First-principles data

According to DD-PBE0 on HSE06 geometries, F on O's site next to Zn on Ga's site in β-Ga2O3 (C2/m) (charge +1, spin 1/2, on the Ga site with 4 O at a mean 1.84 Å and the O site with 3 Ga at a mean 1.91 Å, about C1 symmetry, nucleus: Ga with 4 O at 1.82 to 1.90 Å, 1.9 Å from the atom with the most spin) has a nuclear quadrupole coupling constant (NQCC) of gallium-69 of 30.6 MHz and a Voronoi spin population of the atom of -0.005 electrons.
At the HSE level, the point defect Ptᵢ in wurtzite GaN (P6₃mc) (charge +3, spin 1/2, about C1 symmetry, nucleus: Ga with 4 N at 1.82 to 2.09 Å and 1 Pt at 2.40 Å, 2.4 Å from the atom with the most spin) (remark: this charge is never the stable one) shows a nuclear quadrupole coupling constant (NQCC) of gallium-69 of -60.6 MHz, a η_EFG of 0.35, a Voronoi spin population of the atom of -0.004 electrons, a site-projected net spin of s character (PAW sphere) of -0.002 electrons and an atomic p spin population ρp (PAW sphere) of -0.001 electrons.